Computed values

| compound | case | method | remark | result |
|---|---|---|---|---|
| HF2⁻-mediated Zr–O bond cleavage in the Zr(OSiH3)2(OH)-OSiH3 cluster model of zirconium silicate in aqueous solution | 3 further explicit waters, etchant at 1 mol/L, a path on which the metal first binds the new group | ωB97M-V/SMD//B3LYP-D4 | this method missed its lab check; includes the metal's uptake of water; the metal may hold too few waters; forms with a further bridge, which can be much lower, were left out | electronic energy of the third intermediate relative to the separated reactants (with the bond whole and a new group other than water on the metal) -161.1 kJ/mol; electronic energy of the fourth transition state relative to the separated reactants (Zr-O breaks) -126.9 kJ/mol; electronic energy of the product complex relative to the separated reactants -161.6 kJ/mol |
| aqueous-phase Si–N bond breaking by H3PO4 in silicon nitride modeled by the SiF3-N(SiH3)2 cluster | 2 further explicit waters, etchant at 1 mol/L, associative path | ωB97M-V/SMD//B3LYP-D4 | this method missed its lab check | electronic energy of the third intermediate relative to the separated reactants (adduct) -52.4 kJ/mol; electronic energy of the fourth transition state relative to the separated reactants (Si-O forms) -34.8 kJ/mol; electronic energy of the fourth intermediate relative to the separated reactants (adduct) -64.5 kJ/mol; electronic energy of the fifth transition state relative to the separated reactants (H transfer) -64.0 kJ/mol; electronic energy of the fifth intermediate relative to the separated reactants (adduct) -84.6 kJ/mol; electronic energy of the sixth transition state relative to the separated reactants (Si-N breaks and H transfer) -49.3 kJ/mol |
| aqueous cleavage of the Si-N bond of SiCl(OH)2-NHSiH3 (a cluster model of nitride with leftover Cl) by F⁻ with NH4⁺ | 3 further explicit waters, etchant at 1 mol/L, its parts already together, associative path | ωB97M-V/SMD//B3LYP-D4 | this method missed its lab check | electronic energy of the third intermediate relative to the separated reactants (adduct) -57.4 kJ/mol; electronic energy of the fourth transition state relative to the separated reactants (Si-N breaks) -45.1 kJ/mol; electronic energy of the product complex relative to the separated reactants -73.9 kJ/mol |
| Si-O bond breaking by H3PO4(aq) in SiO2 modeled as a SiF3-OSiH3 cluster | 4 further explicit waters, etchant at 1 mol/L, associative path | ωB97M-V/SMD//B3LYP-D4 | this method missed its lab check | electronic energy of the third intermediate relative to the separated reactants (adduct) -55.9 kJ/mol; electronic energy of the fourth transition state relative to the separated reactants (H transfer) -42.2 kJ/mol; electronic energy of the fourth intermediate relative to the separated reactants (adduct) -47.5 kJ/mol; electronic energy of the fifth transition state relative to the separated reactants (Si-O breaks) -35.6 kJ/mol; electronic energy of the product complex relative to the separated reactants -44.7 kJ/mol |